{"compound": "Sn2Ge4Se2TeS3", "space_group": "Cm", "method": "r2SCAN", "remark": "doubtful: it relaxed to a cell whose proportions differ from the given one's by over 8%", "vt (polycrystal) [km s⁻¹]": 1.703, "Debye temperature from elastic constants [K]": 193.4}
{"compound": "InAl3P2Sb2", "space_group": "R3m", "method": "PBEsol+D3(BJ)+SOC", "vt (polycrystal) [km s⁻¹]": 2.783, "Debye temperature from elastic constants [K]": 315.8}
{"compound": "ordered Ir3Si0.5Ge0.5", "space_group": "I-42m", "method": "PET-MAD-S 1.6 (machine-learned potential)", "vt (polycrystal) [km s⁻¹]": 2.163, "Debye temperature from elastic constants [K]": 300.7}
{"compound": "Cd3Hg3Se2Te4", "space_group": "C222", "method": "PBEsol", "vt (polycrystal) [km s⁻¹]": 1.421, "Debye temperature from elastic constants [K]": 149.5}
{"compound": "ordered TaW1.5Mo0.5", "space_group": "Amm2", "method": "EAM (force field)", "vt (polycrystal) [km s⁻¹]": 2.610, "Debye temperature from elastic constants [K]": 341.3}
{"compound": "V3Mn6AlGa2", "space_group": "Immm", "method": "SevenNet-0 (machine-learned potential)", "vt (polycrystal) [km s⁻¹]": 2.252, "Debye temperature from elastic constants [K]": 328.4}
{"compound": "Mg2BeHgTe4", "space_group": "P-42m", "method": "MACE-MPA-0 (machine-learned potential)", "vt (polycrystal) [km s⁻¹]": 1.712, "Debye temperature from elastic constants [K]": 180.3}
{"compound": "GaAl5Sb6", "space_group": "C222", "method": "r2SCAN", "vt (polycrystal) [km s⁻¹]": 2.724, "Debye temperature from elastic constants [K]": 291.8}
{"compound": "Ca3HfZr2Sb6", "space_group": "Cm", "method": "PET-MAD-S 1.6 (machine-learned potential)", "vt (polycrystal) [km s⁻¹]": 2.304, "Debye temperature from elastic constants [K]": 249.8}
{"compound": "FrRb2I2Br", "space_group": "Cm", "method": "PBEsol", "vt (polycrystal) [km s⁻¹]": 1.126, "Debye temperature from elastic constants [K]": 102.5}
{"compound": "CoRhIn2O8", "space_group": "P-1", "method": "PBEsol", "remark": "doubtful", "vt (polycrystal) [km s⁻¹]": 3.325, "Debye temperature from elastic constants [K]": 496.6}
{"compound": "In3GaSeS3", "space_group": "Pm", "method": "HISS+SOC", "vt (polycrystal) [km s⁻¹]": 1.879, "Debye temperature from elastic constants [K]": 210.3}
{"compound": "YScSeS", "space_group": "Cm", "method": "PET-OMat-S (machine-learned potential)", "vt (polycrystal) [km s⁻¹]": 3.188, "Debye temperature from elastic constants [K]": 381.7}
{"compound": "Au4Se4Br3F", "space_group": "P1", "method": "PBEsol", "vt (polycrystal) [km s⁻¹]": 1.001, "Debye temperature from elastic constants [K]": 110.3}
{"compound": "ScGaSb2S6", "space_group": "Pm", "method": "PBEsol", "vt (polycrystal) [km s⁻¹]": 2.059, "Debye temperature from elastic constants [K]": 237.3}
{"compound": "BaEu4La", "space_group": "P4/mmm", "method": "PBEsol", "vt (polycrystal) [km s⁻¹]": 1.264, "Debye temperature from elastic constants [K]": 122.5}